At the r2SCAN meta-GGA level, CsSn intermetallic (P4_2/nmc, tetragonal) (no spin) shows a calculated electronic band gap of 1.46 eV.